[r2SCAN] delta-Al₃Ni₂(022̄1) surface, NSP calculation: surface energy γ = 2.00 J/m²
[r2SCAN] CdIn₂O₆Sn(011̄2) surface (R3): surface energy γ = 1.28 J/m²
[r2SCAN] AlCdSbSe(011̄5) surface (R3m) (remark: may be polar): surface energy γ = 0.66 J/m²
[r2SCAN] ordered Sc₀.₅Ga₀.₅N(110) surface (Pna2₁): surface energy γ = 1.66 J/m²
[r2SCAN] Nb₈O₄₈Sb₇Ti₈Tl(011) surface (P1): surface energy γ = 0.90 J/m²
[r2SCAN] gamma-magnesium orthogermanate(211) surface: surface energy γ = 1.90 J/m²
[r2SCAN] Tb2ZrAl9 (P4/mmm), (112) surface: surface energy γ = 1.42 J/m²
[r2SCAN] InNb₅(001) surface (C2/m): surface energy γ = 2.02 J/m²